crystal; space group; system; method; remark; result
monoclinic Zr6BeAl3C8; Pm, No. 6; -; r2SCAN+rVV10; -; "density 5.63 g/cm³; energy above competing phases 32 meV/atom; cohesive energy 7.02 eV/atom; states at Fermi level 0.12 per eV per atom"
trigonal LiAlGeSi6As2; P3m1, No. 156; -; HSE06; -; "lattice thermal conductivity along a at 300 K by the Boltzmann equation in HSE06 36.49 W/(m K); lattice thermal conductivity along b at 300 K by the Boltzmann equation in HSE06 36.49 W/(m K); lattice thermal conductivity along c at 300 K by the Boltzmann equation in HSE06 4.44 W/(m K); free path beyond which half of the heat is carried at 300 K by the Boltzmann equation in HSE06 101.3 nm; mean lattice thermal conductivity with one isotope of each element at 300 K by the Boltzmann equation in HSE06 27.00 W/(m K); share of the heat-carrying phonons' scattering that is by four-phonon collisions at 300 K by the Boltzmann equation in HSE06 9.1 %"
rhombohedral Sr4SnTe5; R-3m, No. 166; -; r2SCAN+rVV10; -; bulk modulus 38 GPa
rhombohedral TlPb2LaSnSe4S; R3m, No. 160; element: Sn; r2SCAN; -; "range of the isomer shifts of ¹¹⁹Sn's sites 0.00 mm/s; quadrupole splitting of ¹¹⁹Sn 0.07 mm/s"
Sn7Te3S10Cl8; P1; -; r2SCAN+rVV10; -; formation energy -0.67 eV per atom
triclinic Zr6MnFeCo9ZnSn6; P1, No. 1; -; r2SCAN; -; volume 17.0 Å³ per atom
Ti5ON4; R-3m; -; r2SCAN; -; volume 9.6 Å³ per atom
tetragonal Nb2Si3Sb; P4mm, No. 99; -; PBEsol; -; "shear modulus 123 GPa; Young's modulus 294 GPa"
hexagonal CuRhO2; P63/mmc, No. 194; -; HSE06; -; "lattice thermal conductivity along a at 300 K by the Boltzmann equation in HSE06 110.15 W/(m K); lattice thermal conductivity along b at 300 K by the Boltzmann equation in HSE06 110.15 W/(m K); lattice thermal conductivity along c at 300 K by the Boltzmann equation in HSE06 90.00 W/(m K); free path beyond which half of the heat is carried at 300 K by the Boltzmann equation in HSE06 162.3 nm; mean lattice thermal conductivity with one isotope of each element at 300 K by the Boltzmann equation in HSE06 108.81 W/(m K); share of the heat-carrying phonons' scattering that is by four-phonon collisions at 300 K by the Boltzmann equation in HSE06 7.1 %"
hexagonal NaHg3; P63/mmc, No. 194; -; r2SCAN; -; "shear modulus 6 GPa; Young's modulus 17 GPa"
trigonal InZrSe2S; P-3m1, No. 164; -; r2SCAN+D3; -; bulk modulus 32 GPa
α-perfluoromethane(10-1) surface; -; -; r2SCAN+rVV10; -; surface energy 0.09 J/m²
monoclinic TiNi8Ga3; P2/m, No. 10; -; r2SCAN; -; formation energy -0.39 eV per atom
orthorhombic LuMo2O6; Pna21, No. 33; -; r2SCAN+U; -; volume 11.8 Å³ per atom
monoclinic CAsOF7; Cm, No. 8; -; HSE06; -; calculated least direct gap 7.74 eV
tetragonal PrRu4B4; P42/n, No. 86; -; LDA; -; volume 12.2 Å³ per atom
BaCd2Sb2; Pnma; -; HSE06+D3; -; volume 29.9 Å³ per atom
monoclinic NiGa12O19; C2/m, No. 12; -; r2SCAN; -; formation energy -2.00 eV per atom
NaLuF4; P-3; temperature: 300; r2SCAN; -; "lattice thermal conductivity in its best direction at 300 K by the Boltzmann equation in r2SCAN 2.26 W/(m K); mean lattice thermal conductivity with one isotope of each element at 300 K by the Boltzmann equation in r2SCAN 2.17 W/(m K); share of the heat-carrying phonons' scattering that is by four-phonon collisions at 300 K by the Boltzmann equation in r2SCAN 8.0 %; free path beyond which half of the heat is carried at 300 K by the Boltzmann equation in r2SCAN 18.5 nm; lattice thermal conductivity along a at 300 K by the Boltzmann equation in r2SCAN 2.13 W/(m K); lattice thermal conductivity along b at 300 K by the Boltzmann equation in r2SCAN 2.13 W/(m K)"
hexagonal Na2SrCu3Sb3; P63/mcm, No. 193; -; r2SCAN+rVV10; -; volume 24.8 Å³ per atom
rhombohedral InSiPSe; R3m, No. 160; -; r2SCAN+rVV10; -; "density 4.28 g/cm³; energy above competing phases 140 meV/atom; cohesive energy 3.70 eV/atom"
brannerite-type MgV2O6; C2/m; -; r2SCAN; -; "electronic permittivity 4.67; lowest optical vibration at Γ 158 cm⁻¹; highest vibration at Γ, with the longitudinal shift 1014 cm⁻¹"
tetragonal Ba3LaLu2ScO9; I4mm, No. 107; -; r2SCAN; -; "density 6.88 g/cm³; energy above competing phases 58 meV/atom; cohesive energy 6.43 eV/atom"
Sc5HfN5; C2/m; -; phonons alone in r2SCAN, at 300 K; -; mean free path of electrons at 300 K in r2SCAN 9.8 nm
monoclinic Sb2Te; C2/m, No. 12; -; rev-vdW-DF2; -; volume 32.1 Å³ per atom
monoclinic SbICl2; P21/m, No. 11; -; HSE06+D3; -; formation energy -0.75 eV per atom
L12 MgAl3; -; spin-orbit: if heavy; linear response in r2SCAN; -; electron-phonon coupling λ 0.39
cubic In3BrCl3; Pm-3m, No. 221; -; r2SCAN+rVV10; -; calculated band gap 0.00 eV
tetragonal Ba2Nb2O5; P4/mmm, No. 123; -; r2SCAN; -; volume 15.2 Å³ per atom
BiSn2Te3; Cmcm; -; vdW-DF-cx; -; net magnetic moment 0.00 μB per atom
orthorhombic Ra2U2O7; Imma, No. 74; temperature: 600; Boltzmann equation in r2SCAN+U; without scattering by spins; "mean lattice thermal conductivity in r2SCAN+U at 600 K 1.17 W/(m K); lattice thermal conductivity in its worst direction at 600 K by the Boltzmann equation in r2SCAN+U 1.12 W/(m K); ratio of the best direction's lattice thermal conductivity to the worst's at 600 K by the Boltzmann equation in r2SCAN+U 1.08"
half-Heusler yttrium platinum antimonide; -; temperature: 900, bands: hse06, carriers: holes, doping: 19; AMSET without the carriers' screening of phonons (r2SCAN's bands fitted to HSE06's, with spin-orbit coupling); -; "mobility of holes at 900 K by AMSET 407 cm²/(V s); mobility of holes at 900 K by AMSET along the second-best axis 407 cm²/(V s); share of polar phonons in the pure crystal's scattering of holes at 900 K 85 %; rate at which polar phonons scatter holes in the pure crystal at 900 K 14.1 per ps; mobility with 10¹⁹ holes per cm³ at 900 K by AMSET 281 cm²/(V s); conductivity with 10¹⁹ holes per cm³ at 900 K by AMSET 464 S/cm"